Q: What does r2SCAN give for F on S's site in Zn4SeS3 (P-43m) (an ordered alloy)?
A: The shortest F–Zn separation, defect charge +1 is 2.01 Å and the displacement of F from the lattice site in charge state +1 is 0.63 Å.